Compound; Symmetry; Case; Theory; Remark; Result; observed
Co(202̄1) slab; P6₃/mmc; miscut from (101̄0), no reconstruction, short first interlayer spacing on the terrace, second-lowest-energy step-edge termination (PBEsol), minimum coordination number 6 at Co; LDA on rescaled PBEsol geometries; not checked against measurements; E_surf 3.4 J m⁻²; Co (Fm-3m): mean surface energy = 2.282 J/m² (high temperature, near melting point)
unsupported orthorhombic GeO₂(100) film (α-PbO₂ type, Pbcn, 12 cation layers); -; clean slab, indexed to a 4.3 × 5.3 × 4.8 Å bulk cell; r²SCAN on r²SCAN+rVV10 geometries; not checked against measurements; "E_surf (mean of both faces) 1.8 J m⁻²; ΔE vs. bulk rutile (P42/mnm) 347.9 meV per cation; energy of the parent bulk crystal relative to bulk rutile (P42/mnm) 108.8 meV per cation; magnitude of the vacuum potential step across the slab 0.00 eV"; -
6-cation-layer CeO₂(100) slab (fluorite, Fm-3m) in vacuum; -; -2% in-plane biaxial strain, unpassivated; PBEsol on r²SCAN+rVV10 geometries; not checked against measurements; "E_surf (mean of both faces, relative to the equally strained crystal) 1.6 J m⁻²; energy relative to the bulk cubic (fluorite, Fm-3m) phase without strain 504.0 meV per cation; energy of the equally strained crystal that it was cut from relative to the bulk cubic (fluorite, Fm-3m) phase without strain 21.1 meV per cation; magnitude of the vacuum potential step across the slab 0.00 eV"; -